Computed values

single Zr atom on free-standing ML 1T-ZrS2 with a top-bottom S vacancy pair at the shortest possible separation (transition state for permeation through the layer) was studied in r²SCAN+rVV10, where its distance from the sheet's mid-plane equals 0.81 Å, its Bader charge of Zr equals 1.21 e, its shortest Zr-S distance equals 2.52 Å, its shortest Zr-Zr distance equals 2.92 Å and its deformation energy of the sheet equals 1.76 eV.
Within r²SCAN+rVV10, a lone Se atom on free-standing graphene missing two adjacent carbon atoms (at the penetration transition state) (remark: bonds of the sheet break open) is found to have a distance from the sheet's mid-plane of 0.01 Å, a Bader charge of Se of 0.84 e, a magnetic moment in the PAW sphere of Se of 0.00 μB, a shortest distance from the guest Se to the sheet's C of 1.93 Å, a largest displacement of an atom of the sheet of 0.50 Å and a deformation energy of the sheet of 3.00 eV.